Simulation summary

Mg₂O₄Pb (Fd-3m)
functional: DFT (r2SCAN)
lowest zone-center optical phonon frequency (negative if imaginary): 107.9 cm-1